| Formula | Space group | System | Theory | Remark | Result |
|---|---|---|---|---|---|
| wurtzite GaN with Zn on 8.33% of the cation sites and Nb on 4.17% of the cation sites | - | stress-free, one quasi-random Ga42Zn4Nb2N48 cell, single domain | DFT-PBEsol | not checked against measurements | stress-form piezoelectric constant (e33) 0.83 C/m2; stress-form piezoelectric constant (e31) -0.41 C/m2; stress-form piezoelectric constant (e15) -0.27 C/m2; e31,f -0.65 C/m2 |
| free-standing HfO2 slab (parent phase: antipolar orthorhombic Pbca, orientation: (100), cation layers: 6) | - | Miller indices referred to a 10.0 × 5.2 × 5.0 Å cell, under +1.5% biaxial strain, clean surfaces | r²SCAN on r²SCAN+rVV10 geometries | not checked against measurements; it may have no barrier to the lower form; only metastable | E_surf (mean of both faces, relative to the equally strained crystal) 2.0 J/m^2; energy with respect to strain-free monoclinic bulk (P21/c) 627.0 meV per cation; absolute vacuum-level difference between the two surfaces 0.00 eV |
| the reaction W(N(CH3)2)2* + H* → W(N(CH3)2)* + HN(CH3)2* on Si-terminated tetragonal WSi2(112) | - | - | RPBE//rev-vdW-DF2 | this method puts whole depositions too far uphill | ΔE_rxn (species adsorbed separately) -0.03 eV |
| parallel bilayer of MoSe2 on WSe2 midway between AbA BcB and AbA CaC stacking | - | stacking written from the bottom layer up, anion sites capitalized, lattice mismatch fully accommodated by strain | HSE06-D3(BJ) on r²SCAN+rVV10 geometries | not checked against measurements; sensitive to the layer spacing, which this method didn't relax | relative energy with respect to AbA BcB stacking 30.80 meV per unit cell |
| amorphous In-Ga-Zn oxide (In:Ga:Zn = 3:1:2) | - | H atom (neighbours Zn at 1.62 Å (which has 3 O), Zn at 1.84 Å (4 O); nearest O at 2.38 and 2.72 Å) at an O vacancy holding two H (charge 0; as two H on metals; the missing O was bonded to 2 In, 1 Ga and 1 Zn; nearest metals In at 2.1 Å, In at 2.1 Å, Ga at 2.3 Å, Zn at 2.8 Å and Ga at 3.3 Å) | LAK on r²SCAN geometries | such values missed their lab check, which had only other elements; a learned potential made the glass; includes a lasting rearrangement of the glass | ²H quadrupole coupling constant C_Q 0.055 MHz; η (EFG) 0.37 |
| non-crystalline InGaZnO4 | - | In atom (bonded to 5 O; 3.80 Å from the defect) at an O vacancy (charge +2; the missing O was bonded to 1 In, 1 Ga and 2 Zn; nearest metals Ga at 2.0 Å, Zn at 2.1 Å, Zn at 2.2 Å, In at 2.4 Å and Ga at 3.5 Å) | HSE06 on r²SCAN geometries | such values missed their lab check, which had only other elements; a learned potential made the glass | ¹¹⁵In quadrupole coupling C_Q (eQV_zz/h) -163 MHz |
| alpha-Al2O3 | R-3c | C on O's site next to Cl on O's site, charge +1, atom: C with 4 Al at 1.97 to 2.08 Å and 1 Cl at 1.99 Å, part of the defect | r²SCAN ΔSCF | such values missed their lab check | initial-state term of ΔEB(C 1s) (reference: C on the Al site, defect charge +1) -7.63 eV |
| Ga2O3 | C2/m | β-gallia-type structure, axes b < c < a, β = 104°, in tension along [010], other stresses relaxed | DFT-r2SCAN | past the first instability in r2SCAN | lowest normal-mode frequency of a small supercell at tensile strain ε = 10% (centre-of-mass translations omitted, negative for an unstable mode) 1.66 THz; lowest normal-mode frequency of a small supercell at tensile strain ε = 15% (centre-of-mass translations omitted, negative for an unstable mode) -2.27 THz |
| amorphous ternary oxide containing gallium and zinc in a mole ratio of 1 to 1 | - | O atom (bonded to 2 Ga and 2 Zn; 3.48 Å from the defect) at interstitial H (charge -1; as a hydroxyl; nearest metals Ga at 2.4 Å, Ga at 2.5 Å, Zn at 2.5 Å, Ga at 2.7 Å and Ga at 2.9 Å) | DFT-r2SCAN | not checked against measurements; a learned potential made the glass; metals trap two of the electrons, and in HSE06 such forms are almost never as stable as charge +1; includes a lasting rearrangement of the glass; without the cell's charged background, about 0.2 eV higher per unit of positive charge; with the core hole its sign may differ | initial-state O 1s core-level binding energy shift relative to the O average in the defect-free film -0.48 eV; initial-state oxygen 1s core-electron binding energy minus that of the same atom without the defect -0.01 eV |
| Si0.5Ge0.5(100)(2×1) with one H per dimer atom | - | etch step (*Si)GeF3 + HF(g) → *SiH + GeF4(g) (HF breaking the last Ge-Si back bond; once the site has reacted with 2 HF), Ge site with initial d(Ge–F) = 1.72, 1.74, 1.74 Å and d(Ge–Si) = 2.39 Å, 1.22 nm² supercell | r²SCAN+rVV10 | one random arrangement of the alloy | zero-point correction to the activation barrier from the adsorbed state -0.16 eV; zero-point contribution to the energy of the transition state above the separated reactants -0.08 eV; zero-point vibrational energy correction to the adsorption energy before reaction 0.08 eV; zero-point correction to ΔEr, non-interacting reactants to non-interacting products 0.01 eV |
| the reaction MoO2(acac)2* + O* → MoO2(acac)* + CH3C(O)2CHC(CH3)O* on Mo(111) | - | acac: acetylacetonate | optB88-vdW//rev-vdW-DF2 | the same calculation in rev-vdW-DF2 missed its lab check; the saddle is only one stage's, and another may be higher; the barrier may be too low, as DFT didn't follow the whole path; DFT didn't follow the whole path | ΔE‡ from the separately adsorbed reactants 1.17 eV |
| amorphous indium gallium zinc oxide with an atomic ratio of In:Ga:Zn = 1:4:1 | - | O atom (bonded to 4 Ga; 3.60 Å from the defect) at an O vacancy holding one H (charge -1; as H on metal; the missing O was bonded to 3 Ga; nearest metals Ga at 1.8 Å, Ga at 2.2 Å, Ga at 2.4 Å, Ga at 2.8 Å and Zn at 3.2 Å) | DFT-r2SCAN | not checked against measurements; a learned potential made the glass; it may ionize in a larger cell; metals trap two of the electrons, and in HSE06 such forms are almost never as stable as charge +1; without the cell's charged background, about 0.2 eV higher per unit of positive charge; with the core hole its sign may differ | initial-state O 1s core-level binding energy shift relative to the O average in the defect-free film -0.54 eV; initial-state oxygen 1s core-electron binding energy minus that of the same atom without the defect -0.20 eV |
| noncrystalline SiO2 with a surface Si-CH3 concentration of 4.1 per nm² | - | reaction BuSH → SBu* + H* (by S-H scission, opening one of the surface's Si-O bonds; BuSH = butanethiol), 1.45 nm² periodic slab model | r²SCAN+rVV10 | may include the release of crowding strain; one patch of a glass that a learned potential made; the slab may have a lower form | final-state (FS) bond length of the new H–O bond 0.97 Å; final-state (FS) bond length of the new S–Si bond 2.11 Å |
| a free-standing (0001) film of 6 cation layers cut from wurtzite (P63mc) ZnO | - | 2×2 cell, with 2 × (NH2⁻ added on the positive face and H⁺ added on the negative face) per 36 Å² cell | r²SCAN on r²SCAN+rVV10 geometries | not checked against measurements; sensitive to the arrangement of H | vacuum level of the positively polarized surface relative to the negatively polarized surface -0.19 eV |
| gaseous TaF4(NCO) | - | name: tetrafluoro(isocyanato)tantalum | PBE0-D3(BJ)//ωB97X-D3(BJ) | not checked against measurements | vertical ionisation energy (VIE) 12.15 eV; AIE 10.86 eV; electron affinity (vertical) 0.96 eV; adiabatic electron affinity Eea 1.39 eV; vertical electron detachment energy of the anion 2.65 eV |
| amorphous ternary oxide containing indium and gallium in a mole ratio of 3 to 1 | - | O atom (bonded to 3 In and 1 Ga at 2.08 to 2.14 Å), no defects, quench #2 | LAK on r²SCAN geometries | such values missed their lab check; a learned potential made the glass | ¹⁷O quadrupolar coupling constant C_Q -2.01 MHz |
| clean (111) surface of iridium | - | C atom (bonded to H, 2 C and Zr; one of 5 alike) of intact adsorbed ZrCp(NMe2)3, at a coverage of 0.98/nm² | RPBE ΔSCF on r²SCAN+rVV10 geometries | not checked against measurements; at best metastable, as a reacted form is lower; the hole is probably overscreened in this small cell; a charge-transfer final state, so the main line may lie higher | core-level C 1s binding-energy shift (relative to C bonded to H, 2 C and Zr in gaseous ZrCp(NMe2)3, after adding the adsorbate-free surface's work function) 0.56 eV |
| Ge(100)-(2×1), with one SH and one H on each dimer, and every SH on the same side of the row | - | reaction S-H* + MoO2Cl2 → S-MoO2Cl* + HCl (first ligand exchange), 1.28 nm² cell | r²SCAN+rVV10 | this method missed its lab check on barriers | activation barrier relative to the adsorbed state 0.67 eV; apparent barrier referenced to separated reactants 0.02 eV; Ea,rev (from adsorbed products) 0.22 eV; Ea,overall incl. desorption (largest energy increase from any state to a later one) 0.67 eV |
| LaGaBi2 | P6/mmm | r2SCAN structure | DFT-r2SCAN | without dispersion, so weakly bound layers or chains may lie too far apart | ballistic-limit conductance per cross-sectional area, current crossing the (0001) plane 0.329 ×10¹⁵ S/m²; ballistic-limit conductance per cross-sectional area, current crossing the (10-10) plane 0.174 ×10¹⁵ S/m²; ballistic-limit conductance per cross-sectional area, current crossing the (11-20) plane 0.173 ×10¹⁵ S/m²; ballistic-limit conductance per cross-sectional area, current crossing the (10-11) plane 0.313 ×10¹⁵ S/m² |
| CO overlayer on Rh(111) | - | periodic surface cell of 1.01 square nanometres | RPBE//rev-vdW-DF2 | lies above a mixture of thinner and denser layers in rev-vdW-DF2 | mean energy of adsorption per adsorbed species at 13.9 nm⁻² (more negative = stronger binding, zero = unbound) -0.92 eV |
| aqueous conversion of [Cr(OH)4(H2O)2]⁻ (octahedral, quartet) to [Cr(OH)4(H2O)]⁻ (square pyramidal, quartet) | - | mass-balanced with liquid-phase water | PBE0-D3(BJ)/SMD//B3LYP-D4 with no outer waters | not checked against measurements | standard Gibbs energy difference (products − reactants) at 25 °C 14.6 kJ/mol |
| N on O's site in amorphous In-Ga-Zn oxide (In:Ga:Zn = 10:1:1) | - | at an O site originally bonded to Zn at 2.03 Å, In at 2.13 Å, In at 2.16 Å, In at 2.37 Å | DFT-r2SCAN | a learned potential made the glass; not checked against measurements, and a related check on crystals missed; one site in one model | energy of the oxygen vacancy filling reaction with half a molecule of N2 (defect charge 0 unfilled and -1 filled, Fermi level at the conduction band minimum, negative if favoured) 0.95 eV; energy of the oxygen vacancy filling reaction with half a molecule of N2 (defect charge +2 unfilled and -1 filled, Fermi level at the conduction band minimum, negative if favoured) 1.66 eV |
| chlorine interstitial defect in a-In-Ga-O, In/Ga = 2/1 | - | where at net charge -1 it sits as a chloride ion forming a 2.57 Å Cl–Ga bond plus 2.77 Å and 2.95 Å Cl–In bonds, electron chemical potential at the CBM, referred to (1/2)Cl2 | DD-PBE0 | a learned potential made the glass; not checked against measurements; one site in one model; includes a lasting rearrangement of the glass | formation energy at charge -1 -0.92 eV |
| NiSi(010) (clean surface, Pnma indexing, b = shortest axis) | - | surface Si atom (bonded to 4 Ni and Si, and to C of the adsorbate; level with the adsorbate-free surface's top heavy atom) beside intact adsorbed acetylacetone (enol), at a coverage of 0.89/nm² | r²SCAN ΔSCF on r²SCAN+rVV10 geometries | its lab check passed, but had no case like this; the thin slab distorts; the surface is metastable, as it has a lower form | Si 2p3/2 BE (vs. EF, one-point calibration to experiment) 99.38 eV; Si 2p3/2 binding energy shift relative to the substrate peak -0.18 eV; initial-state contribution to the substrate-referenced silicon 2p3/2 binding-energy shift -0.16 eV; relaxation contribution to the Si 2p3/2 chemical shift with respect to the substrate peak -0.02 eV |
| SiMe4 adsorbed on Si(100)-(2×1), with one OH and one H on each dimer, and every OH on the same side of the row | - | molecular adsorbate, areal density 0.85 nm⁻² | r²SCAN+rVV10 | - | minimum non-bonding separation of adsorbate C from surface H 2.57 Å |
| 4H-silicon carbide | - | phosphorus at the silicon position next to a fluorine interstitial defect, 4H polytype, charge 0, on the Si site with 4 C at 1.88 to 1.89 Å, atom: F with 3 Si at 1.86 to 1.88 Å and 6 C at 2.24 to 2.29 Å, part of the defect | r²SCAN ΔSCF | such values missed their lab check, which had only other elements | F 1s XPS chemical shift vs. F on the C site (q = +1) -2.34 eV; initial-state term of ΔEB(F 1s) (reference: F on the C site, defect charge +1) -2.44 eV; F 1s XPS shift due to final-state effects (referenced to fluorine substituting for carbon in the +1 charge state) 0.10 eV |
| (Zn, Ta)-codoped w-AlN with Zn on 4.17% and Ta on 2.08% of cation sites | - | σ = 0, single SQS configuration, Al45Zn2TaN48 | DFT (LDA) | - | longitudinal acoustic velocity along c (open circuit) 10.20 km/s |
| clean RuAl(110) surface | - | Cl atom (in Cl3MoO; bonded to Mo, and to Al and Ru of the surface) of reacted MoOCl4 (split into Cl3MoO (on Al and Ru) and Cl (on Al and Ru)), at a coverage of 1.00/nm² | PBEsol ΔSCF on r²SCAN+rVV10 geometries | not checked against measurements; other products may be lower | Cl 2p3/2 binding energy plus the adsorbate-free surface's work function minus the 2p3/2 binding energy of Cl bonded to Mo in gaseous MoOCl4 -2.38 eV |
| wurtzite aluminum nitride | #186 | selenium at the nitrogen position, charge state -1, free-carrier scattering neglected, defect concentration 1 × 10²⁰ cm⁻³ | HSE06 (partly with r²SCAN force constants) + T-matrix and Boltzmann transport | the same calculation in r2SCAN missed its lab check on dopants that give free carriers; the defect's scattering is probably a little low | mean defect scattering rate of 2 THz phonons 1.7 ns⁻¹; mean defect scattering rate of 3 THz phonons 17 ns⁻¹; mean defect scattering rate of 4 THz phonons 220 ns⁻¹; mean defect scattering rate of 6 THz phonons 150 ns⁻¹; mean defect scattering rate of 8 THz phonons 180 ns⁻¹; mean defect scattering rate of 12 THz phonons 190 ns⁻¹ |
| a stack of orthorhombic Hf0.5Zr0.5O2 between W(001) electrodes | - | interface 1 | DFT-r2SCAN | one small model of the interface | area-normalized count of W–Hf bonds linking electrode and oxide 4.5 per nm²; d_avg(W-Hf) across the electrode/oxide interface 3.31 Å; area-normalized count of W–O bonds linking electrode and oxide 9.8 per nm²; d_avg(W-O) across the electrode/oxide interface 2.09 Å |
| Zr5Sn3 | P63/mcm | r2SCAN structure | HSE06 + Boltzmann transport with a constant mean free path | the same calculation in r2SCAN missed its lab check; a component's sign depends on the scattering that is assumed | low-field ordinary Hall constant at 295 K for a field applied along the a direction (positive if hole-like) 1.31 ×10⁻¹⁰ m³/C; RH (ordinary, B → 0, B ∥ c, T = 295 K, negative if electron-like) 16.4 ×10⁻¹⁰ m³/C; ordinary RH at 295 K (low-field limit, directional average, negative if electron-like) 6.35 ×10⁻¹⁰ m³/C |
| TiN(111), with a full layer of NH in the places of the next N | - | bis(ethylcyclopentadienyl)ruthenium adsorbed, 0.93 nm² cell | transition-state theory on rev-vdW-DF2//r²SCAN+rVV10 | not checked against measurements | kB T² d ln k_des/dT for molecular desorption at 250 °C 0.78 eV; log10 k_des (k_des in s⁻¹) for desorption of the intact molecule at 150 °C 8.2; log10 k_des (k_des in s⁻¹) for desorption of the intact molecule at 250 °C 10.0; log10 k_des (k_des in s⁻¹) for desorption of the intact molecule at 350 °C 11.2; log10 k_des (k_des in s⁻¹) for desorption of the intact molecule at 450 °C 12.0 |